Computed values

Crystal  Space group  Case  Theory  Result
ScSbO4  Cmmm  wavelength: 589  HSE06 with independent particles  HSE06 absorption coefficient at 589 nm 0 per μm; independent-particle optical dielectric constant from the HSE06 band structure 3.66; Abbe number from the HSE06 band structure 40.0
Cs2WSe2S2  Pnma  wavelength: 589  HSE06 with independent particles  HSE06 absorption coefficient at 589 nm 0 per μm; independent-particle optical dielectric constant from the HSE06 band structure 4.64
CdCN2 (cadmium cyanamide)  P63/mmc  wavelength: 589  HSE06 with independent particles  HSE06 absorption coefficient at 589 nm 0 per μm; independent-particle optical dielectric constant from the HSE06 band structure 3.95; Abbe number from the HSE06 band structure 28.3